| formula | symmetry | system | method | remark | result |
|---|---|---|---|---|---|
| NiPdCaP2 | - | thin (100)-oriented layer, about 8 Å thick | HSE06 hybrid DFT | - | density of electronic states g(E) within roughly 0.2 eV on either side of the Fermi level 0.295 states/eV per atom |
| trigonal Hf3ScC2S2 | P3m1 | (11-20) surface plane, 8.4 Å film | r2SCAN meta-GGA | - | work function 3.4 eV |
| tetragonal NbSrNO2 | I4cm | (100) surface plane, 8.3 Å film | r2SCAN meta-GGA | - | electron affinity χ 2.8 eV |
| triclinic TiFe3Bi3PbO12 | P1 | neutral O-site vacancy (site 12 of 12), 40-atom cell | DFT (PBEsol) | not the ground state | total magnetization of the cell 28 Bohr magnetons; highest spin magnetic moment among all atomic sites 3.588 Bohr magnetons |
| A15 W3Si | - | - | mBEEF | - | density of electronic states g(E) within roughly 0.4 eV on either side of the Fermi level 0.430 states/eV per atom |
| monoclinic Al2Ni5Ge | C2/m | Si-on-Al substitution, 1 in 8 | r2SCAN meta-GGA | - | unit-cell edge length a 5.232 angstrom; unit-cell parameter b 5.233 angstrom; lattice parameter c 7.137 angstrom; mean dopant-site bond length (CN = 12) 2.489 angstrom; ΔV/V (per-atom volumes) -0.584 % |
| NiSi | Pmmn | Sb substituting for Si, 1 in 16 | DFT-LDA | doubtful: it includes the strain energy of another functional's geometry | substitutional energy 2.3 eV |
| rhombohedral InZnPd4Sc2 | R-3m | (10-10) surface plane, 5.2 Å film | HSE06 hybrid DFT | - | density of electronic states g(E) within roughly 0.2 eV on either side of the Fermi level 0.355 states/eV per atom |
| Zr2IClBr4 | Amm2 | - | SCAN+rVV10 | doubtful: the cells may differ in a second way, such as a distortion that only some of them made, so their differences needn't come from the stated change | mixing energy relative to ZrIBr2 and ZrClBr2 in the Cmcm structure -2.005 meV atom⁻¹ |
| orthorhombic Pt2MgCa2 | Immm | - | MGGAC | - | density of electronic states g(E) within roughly 0.2 eV on either side of the Fermi level 0.395 states/eV per atom |
| rhombohedral Zn3AuMg4 | R-3m | (10-10) surface plane, 4.0 Å film | r2SCAN meta-GGA | - | mean nearest-neighbor separation 2.702 angstrom; slab thickness d between the centres of the outermost atoms 2.901 angstrom; shortest interatomic distance 2.647 angstrom |
| tetragonal Ga2S2Te | I41md | - | mTASK | - | calculated width of the largest electronic gap close to EF 3.341 eV; calculated ε(lowest unoccupied) − ε(highest occupied) 3.341 eV |
| monoclinic CaB2N4H16 | C2/m | neutral B antisite on the N site, 69-atom cell, from the pure elements | DFT-LDA | doubtful: it includes the strain energy of another functional's geometry | energy of formation 0.7 eV |
| monoclinic SnPbZnMgTe4 | P2/m | - | BEEF-vdW | - | V/N 31 Å^3/atom |
| Zr2VN2 | C2/m | - | r2SCAN meta-GGA | - | formation enthalpy -1.5 eV/atom |
| Mg4Pt2PdAg | R-3m | (11-20) surface, 9.0 Å film | PET-OMat-S (machine-learned potential) | - | surface energy per unit area 1.0 J m⁻² |
| wolframite TaInO4 | P2/c | Y-on-Ta substitution, 1 in 4 | HSE06 hybrid DFT | doubtful: two programs disagree under PBEsol | substitutional energy 4.7 eV |
| monoclinic ordered Sn0.5Ge0.5Se2 | C2/c | freestanding sheet, 1 layer | HSE06+D3 | - | ionization potential 6.4 eV |
| Zr2Se3Te | Cc | - | rVV10 | - | V/N 28 Å^3/atom |
| rhombohedral TiZr6C7 | R-3m | neutral Zr-site vacancy (site 1 of 3), 42-atom cell, from the pure elements | SG4 | doubtful: it includes the strain energy of another functional's geometry | energy of formation 9.8 eV |
| orthorhombic CaHOF | Pmn21 | (100) surface plane, 7.0 Å film | HLE16 | - | ionization potential 7.4 eV |
| orthorhombic ZnAu8Hf2 | Immm | - | N12 | - | density of electronic states g(E) within roughly 0.4 eV on either side of the Fermi level 0.337 states/eV per atom |
| tetragonal PdTa5 | P4/mmm | - | r2SCAN meta-GGA | - | unit-cell edge length a 3.298 angstrom; lattice parameter c 9.658 angstrom; crystallographic density Dx 15.99 g cm⁻³; mean nearest-neighbor separation 2.824 angstrom; shortest interatomic distance 2.815 angstrom |
| trigonal NbTaN | P-3m1 | - | HSE06 hybrid DFT | doubtful: it includes the strain energy of another functional's geometry | formation enthalpy -0.9 eV/atom |